Calculated properties

| Compound | Symmetry | System | Theory | Remark | Result |
|---|---|---|---|---|---|
| SrTlO₆Cl | No. 149 | - | r2SCAN | - | Voigt–Reuss–Hill shear modulus 33.61 GPa; polycrystalline Young's modulus (Hill) 89.58 GPa; c11 183.2 GPa; c12 119.0 GPa; c13 44.48 GPa; c33 99.12 GPa |
| ordered Cs₀.₅K₀.₅CaBi | No. 99 | - | PET-OMat-S (machine-learned potential) | - | Voigt–Reuss–Hill shear modulus 7.35 GPa; polycrystalline Young's modulus (Hill) 19.04 GPa; c11 31.21 GPa; c12 5.46 GPa; c13 10.67 GPa; c33 22.96 GPa |
| MnV2B4 | Immm | - | PBEsol | - | Voigt–Reuss–Hill shear modulus 218.5 GPa; polycrystalline Young's modulus (Hill) 522.5 GPa; Poisson's ratio (Hill) 0.196; longitudinal wave velocity of the polycrystalline aggregate 9.979 km s⁻¹; polycrystalline shear wave velocity 6.138 km s⁻¹; ΘD (elastic) 1001 K |
| Hg3Zn5S5Se3 | P3m1 | - | MACE-MPA-0 (machine-learned potential) | - | Voigt–Reuss–Hill shear modulus 19.59 GPa; polycrystalline Young's modulus (Hill) 52.43 GPa; c11 78.61 GPa; c12 38.88 GPa; c13 36.60 GPa; c33 108.4 GPa |
| Ba₂Ni₂Pd₂Sb₃ | No. 119 | with the lattice vectors of Ba₂Pt₂Pd₂Sb₃ | PET-OMat-S (machine-learned potential) | - | Voigt–Reuss–Hill shear modulus 21.98 GPa; polycrystalline Young's modulus (Hill) 57.35 GPa; c11 77.92 GPa; c12 27.08 GPa; c13 38.72 GPa; c33 77.43 GPa |
| V₅WFe₄ | No. 123 | - | rVV10 | - | Voigt–Reuss–Hill shear modulus 69.97 GPa; polycrystalline Young's modulus (Hill) 189.0 GPa; c11 306.7 GPa; c12 175.9 GPa; c13 153.0 GPa; c33 315.6 GPa |
| CsScS₂ | No. 194 | - | SevenNet-l3i5 (machine-learned potential) | - | Voigt–Reuss–Hill shear modulus 25.60 GPa; polycrystalline Young's modulus (Hill) 65.02 GPa; c11 81.95 GPa; c12 30.22 GPa; c13 26.98 GPa; c33 92.10 GPa |
| Cs₅CuO₂Te | No. 123 | - | SevenNet-0 (machine-learned potential) | - | Voigt–Reuss–Hill shear modulus 7.13 GPa; polycrystalline Young's modulus (Hill) 18.76 GPa; c11 28.34 GPa; c12 8.25 GPa; c13 11.87 GPa; c33 32.53 GPa |
| Fe2Ni9Sn | P4/mmm | - | MACE-MPA-0 (machine-learned potential) | - | Voigt–Reuss–Hill shear modulus 90.27 GPa; polycrystalline Young's modulus (Hill) 234.4 GPa; c11 277.5 GPa; c12 152.8 GPa; c13 152.9 GPa; c33 269.2 GPa |
| Ba₅In | No. 123 | - | PET-OMat-S (machine-learned potential) | - | Voigt–Reuss–Hill shear modulus 7.39 GPa; polycrystalline Young's modulus (Hill) 17.88 GPa; c11 22.08 GPa; c12 3.13 GPa; c13 6.76 GPa; c33 15.34 GPa |
| PuPd3C | Pm-3m | - | PET-OMat-S (machine-learned potential) | - | Voigt–Reuss–Hill shear modulus 13.66 GPa; polycrystalline Young's modulus (Hill) 39.79 GPa; c11 209.8 GPa; c12 125.4 GPa; c44 4.85 GPa; Poisson's ratio (Hill) 0.457 |
| Ca2YTe3 | P-3m1 | - | MACE-MPA-0 (machine-learned potential) | - | Voigt–Reuss–Hill shear modulus 25.13 GPa; polycrystalline Young's modulus (Hill) 62.62 GPa; c11 72.22 GPa; c12 21.30 GPa; c13 29.45 GPa; c33 65.14 GPa |
| ScPt₅Ga₂ | No. 139 | - | PET-OMAD-S (machine-learned potential) | - | Voigt–Reuss–Hill shear modulus 66.47 GPa; polycrystalline Young's modulus (Hill) 179.0 GPa; c11 262.7 GPa; c12 150.2 GPa; c13 169.1 GPa; c33 241.9 GPa |
| LaNi₄Ag | No. 216 | - | PET-OMat-S (machine-learned potential) | - | Voigt–Reuss–Hill shear modulus 43.45 GPa; polycrystalline Young's modulus (Hill) 116.3 GPa; c11 168.8 GPa; c12 95.51 GPa; c44 48.71 GPa; Poisson's ratio (Hill) 0.338 |
| La2Co4GeSb3 | P-4m2 | - | SevenNet-0 (machine-learned potential) | - | Voigt–Reuss–Hill shear modulus 28.91 GPa; polycrystalline Young's modulus (Hill) 79.89 GPa; c11 151.7 GPa; c12 79.07 GPa; c13 101.2 GPa; c33 149.0 GPa |
| Ni₄Au₃ | No. 139 | - | r2SCAN | doubtful | Voigt–Reuss–Hill shear modulus 41.51 GPa; polycrystalline Young's modulus (Hill) 115.4 GPa; c11 241.3 GPa; c12 144.1 GPa; c13 161.3 GPa; c33 176.8 GPa |
| Ni₇Al₂ | No. 164 | - | EAM (force field) | - | Voigt–Reuss–Hill shear modulus 29.80 GPa; polycrystalline Young's modulus (Hill) 82.34 GPa; c11 204.1 GPa; c12 86.60 GPa; c13 59.97 GPa; c33 221.1 GPa |
| HfCr4Zn3 | P4/mmm | - | PET-OMat-S (machine-learned potential) | not the ground state | Voigt–Reuss–Hill shear modulus 53.55 GPa; polycrystalline Young's modulus (Hill) 135.9 GPa; c11 139.1 GPa; c12 83.16 GPa; c13 74.71 GPa; c33 140.2 GPa |
| Ca₄PbBi₂O₂ | No. 25 | - | AM05 | - | Voigt–Reuss–Hill shear modulus 28.21 GPa; polycrystalline Young's modulus (Hill) 72.03 GPa; Poisson's ratio (Hill) 0.277; longitudinal wave velocity of the polycrystalline aggregate 3.865 km s⁻¹; polycrystalline shear wave velocity 2.147 km s⁻¹ |
| PbIn2O4 | Fd-3m | - | MACE-MPA-0 (machine-learned potential) | - | Voigt–Reuss–Hill shear modulus 19.84 GPa; polycrystalline Young's modulus (Hill) 55.99 GPa; c11 129.3 GPa; c12 92.33 GPa; c44 20.81 GPa; Poisson's ratio (Hill) 0.411 |
| TiMnPtIn | No. 216 | - | PET-OMat-S (machine-learned potential) | - | Voigt–Reuss–Hill shear modulus 46.86 GPa; polycrystalline Young's modulus (Hill) 125.8 GPa; c11 162.5 GPa; c12 117.5 GPa; c44 76.17 GPa; Poisson's ratio (Hill) 0.342 |
| HfZnPd₆ | No. 123 | - | PET-OMat-S (machine-learned potential) | - | Voigt–Reuss–Hill shear modulus 54.28 GPa; polycrystalline Young's modulus (Hill) 145.9 GPa; c11 203.0 GPa; c12 134.8 GPa; c13 136.2 GPa; c33 183.1 GPa |
| Be3Mg3SeTe5 | P3m1 | - | MACE-MPA-0 (machine-learned potential) | - | Voigt–Reuss–Hill shear modulus 19.28 GPa; polycrystalline Young's modulus (Hill) 51.49 GPa; c11 82.86 GPa; c12 36.24 GPa; c13 31.75 GPa; c33 104.6 GPa |
| Mn₂Co₃PtNi₂ | No. 25 | - | MACE-MPA-0 (machine-learned potential) | - | Voigt–Reuss–Hill shear modulus 94.31 GPa; polycrystalline Young's modulus (Hill) 240.5 GPa; Poisson's ratio (Hill) 0.275; longitudinal wave velocity of the polycrystalline aggregate 5.459 km s⁻¹; polycrystalline shear wave velocity 3.041 km s⁻¹; ΘD (elastic) 438.0 K |
| Gd₄Fe₃ReSi₄ | No. 121 | - | PET-OMat-S (machine-learned potential) | - | Voigt–Reuss–Hill shear modulus 37.27 GPa; polycrystalline Young's modulus (Hill) 93.35 GPa; c11 150.4 GPa; c12 12.69 GPa; c13 48.40 GPa; c33 67.15 GPa |
| ordered Mg₀.₅Cd₀.₅Se | No. 187 | - | PBEsol | - | Voigt–Reuss–Hill shear modulus 15.11 GPa; polycrystalline Young's modulus (Hill) 41.47 GPa; c11 76.59 GPa; c12 59.93 GPa; c13 33.66 GPa; c33 82.05 GPa |
| CdBe4S3Te2 | Imm2 | - | PET-OMAD-S (machine-learned potential) | - | Voigt–Reuss–Hill shear modulus 35.26 GPa; polycrystalline Young's modulus (Hill) 90.50 GPa; Poisson's ratio (Hill) 0.283; longitudinal wave velocity of the polycrystalline aggregate 5.171 km s⁻¹; polycrystalline shear wave velocity 2.844 km s⁻¹; ΘD (elastic) 353.5 K |
| IrRh₆Cd | No. 123 | - | HSE06 | - | Voigt–Reuss–Hill shear modulus 138.6 GPa; polycrystalline Young's modulus (Hill) 351.6 GPa; c11 414.2 GPa; c12 179.7 GPa; c13 179.9 GPa; c33 377.4 GPa |
| ordered Cd₀.₂₅Hg₀.₇₅S | No. 215 | - | PBEsol | - | Voigt–Reuss–Hill shear modulus 16.05 GPa; polycrystalline Young's modulus (Hill) 44.23 GPa; c11 71.98 GPa; c12 54.83 GPa; c44 24.38 GPa; Poisson's ratio (Hill) 0.378 |
| Lu2NO | R-3m | - | SevenNet-l3i5 (machine-learned potential) | - | Voigt–Reuss–Hill shear modulus 94.34 GPa; polycrystalline Young's modulus (Hill) 241.3 GPa; c11 319.2 GPa; c12 125.7 GPa; c13 116.9 GPa; c33 284.4 GPa |
| YHfPt₆ | No. 38 | - | MACE-MPA-0 (machine-learned potential) | - | Voigt–Reuss–Hill shear modulus 91.33 GPa; polycrystalline Young's modulus (Hill) 240.3 GPa; max. Γ phonon freq. (computed cell) 199.8 cm⁻¹; energy difference ΔE with respect to the P4/mmm ordered configuration 7.576 meV/atom; Poisson's ratio (Hill) 0.315; longitudinal wave velocity of the polycrystalline aggregate 4.394 km s⁻¹ |
| Zr₃Bi₂Sb | No. 63 | - | PET-OMAD-S (machine-learned potential) | - | Voigt–Reuss–Hill shear modulus 58.16 GPa; polycrystalline Young's modulus (Hill) 144.4 GPa; Poisson's ratio (Hill) 0.241; longitudinal wave velocity of the polycrystalline aggregate 4.256 km s⁻¹; polycrystalline shear wave velocity 2.485 km s⁻¹; ΘD (elastic) 284.9 K |